Simulation summary

Formula & Symmetry & Functional & Remark & Formation energy per atom [eV per atom] \\
\hline
V2CGe & R3m & r²SCAN+SOC & - & -0.5 \\
Ca2AuAl7 & P-4m2, tetragonal & DFT-PBEsol & - & -0.3 \\
ScSbO4 & I41/a & MACE-MPA-0 (machine-learned potential) & - & -2.4 \\
Ta4ZrVN6 & P-6, hexagonal & DFT-HSE06 & - & -1.3 \\
La4Sb3As & Pm-3m, cubic & DFT-PBEsol & - & -1.3 \\
Sb2O2Se & I4/mmm, tetragonal & DFT-r2SCAN & - & -0.9 \\
PbCd2S2Se & Cmc21 & DFT (LDA) & doubtful: it includes the strain energy of another functional's geometry & -0.5 \\
MgCd4Se2Te3 & R3m, rhombohedral & DFT-PBEsol & - & -0.5 \\
ZrTaSe2Te2 & P3m1, trigonal & rVV10 & - & -0.7 \\
InNi2Si2 & I4/mmm, tetragonal & DFT-r2SCAN & - & -0.1 \\
InGa4As2Sb3 & R3m, rhombohedral & rev-vdW-DF2 & doubtful: it includes the strain energy of another functional's geometry & -0.2 \\
K2TlGaSe6 & Cm & DFT-r2SCAN & - & -0.6 \\